Computed values

r2SCAN+rVV10 run on Ba4RbSb3O(101) surface (I4/mcm, #140), terminated by a half-occupied layer of RbBa2 over Sb finished: surface energy = 0.68 J/m²
r2SCAN run on Ba5B4O10F2(001) surface (C2/c, #15), terminated by 2 O over B and O finished: surface energy = 0.70 J/m²